Calculated properties

We ran optB88-vdW on Mn substituting for Ti (site 2 of 3) in Ti3VSi4 (Pmmm) (16.7% Mn) (remark: doubtful) and found that its net spin moment of the cell is 1.452 μB.
We ran DFT (PBE) on the hexagonal close-packed nickel(0001) surface (d_slab = 8.2 Å) and found that its density of states within about 0.2 eV of the Fermi level is 2.051 states/eV per atom, its spin polarisation near the Fermi level is -83.06 % and its largest spin moment on one atom is 0.709 μB.
We ran DFT (PBE) on Cd substituting for In in InGaAl2O6 (R3) (1 in 4) and found that its net spin moment of the cell is 0.999 μB and its largest spin moment on one atom is 0.096 μB.
When the orthorhombic PtNi5(100) surface (Cmmm, orthorhombic) (d_slab = 7.2 Å) is calculated with MEAM (force field), the surface energy is 1.93 J/m².
When Te_Cd× in cubic Cd4TeSe3 (P-43m, cubic) (relative to the pure elements, supercell of 32 atoms) is calculated with SevenNet-0+D3(BJ) (machine-learned potential), the formation energy is 1.62 eV.
When the tetragonal In4GaPAs4(100) surface (I-4m2, tetragonal) (d_slab = 4.2 Å) is calculated with HSE06 hybrid DFT, the calculated smallest direct gap is 1.946 eV.
When tetragonal iron diantimonide (I4/mcm, tetragonal) is calculated with DFT (PBEsol), the density of states within about 0.4 eV of the Fermi level is 0.844 states/eV per atom and the largest spin moment on one atom is 1.444 μB.
We ran DFT (PBEsol) on the (100) surface of Cs2PdI6 (I4/mmm) (17.7 Å film) and found that its ionization potential is 5.81 eV.
We ran PBE+D3(BJ) on a neutral Al-on-Zn antisite in ZnAl2SiO6 (P-3m1) (40-atom cell) and found that its mean outward shift of the defect site's first shell of neighbours is -0.152 Å and its largest shift of a host atom is 0.153 Å.
When the trigonal GaAlNAs(11-20) surface (P3m1, trigonal) (d_slab = 7.1 Å) is calculated with DFT (PBEsol), the electron affinity is 4.49 eV.
When the (11-20) surface of MgSnN2 (P3m1) (8.6 Å film) is calculated with DFT (PBE), the ionization potential is 5.04 eV.
When the trigonal Al2GaP2As(11-20) surface (P3m1, trigonal) (d_slab = 5.9 Å) is calculated with optB88-vdW, the ionization potential is 5.66 eV.
When the orthorhombic HfPtSi(001) surface (Pnma, orthorhombic) (d_slab = 15.1 Å) is calculated with PET-OMAD-S (machine-learned potential), the surface energy is 2.40 J/m².
When a two-dimensional (2D) nanosheet of CdI2-type platinum diselenide (2-layer slab) is calculated with rev-vdW-DF2, the calculated smallest direct gap is 0.928 eV.
We ran DFT (PBEsol) on Ge_Bi in rhombohedral BiAlO3 (R3c, rhombohedral) (1 in every 8 substituted) and found that its substitution energy is 1.28 eV.
We ran HSE06 hybrid DFT on orthorhombic Hg2ZnTeS2 (Imm2, orthorhombic) and found that its calculated band gap is 0.73 eV.
We ran DFT (PBEsol) on the orthorhombic Ni3Fe(100) surface (Pmmn, orthorhombic) (d_slab = 8.0 Å) and found that its work function is 5.16 eV.
We ran PET-OMat-S+D3(BJ) (machine-learned potential) on orthorhombic CdAsP (I212121, orthorhombic) and found that its volume is 23.2 Å³ per atom.
We ran DFT (PBE) on Hf3O8 (Cmmm) and found that its formation energy is -2.37 eV per atom.
We ran WC on the (001) surface of scheelite-type YAsO4 (I41/a) (11.1 Å film) and found that its electron affinity is 3.47 eV.
We ran DFT-LDA on CrB-type zirconium monosilicide and found that its density of states within about 0.2 eV of the Fermi level is 0.275 states/eV per atom.
When the orthorhombic Ge5Si(010) surface (Imm2, orthorhombic) (12.1 Å film with H-terminated surfaces) is calculated with PET-MAD-S 1.6 (machine-learned potential), the surface energy relative to the bulk and H2 molecules is 0.438 J/m².
When the monoclinic KMnS2(001) surface (C2/c, monoclinic) (d_slab = 12.2 Å) is calculated with PET-OMat-S (machine-learned potential), the surface energy is 0.52 J/m².
We ran DFT (PBE) on the tetragonal BaSrF4(100) surface (P4/nmm, tetragonal) (d_slab = 6.3 Å) (remark: doubtful: it includes the strain energy of another functional's geometry) and found that its surface energy is 0.47 J/m².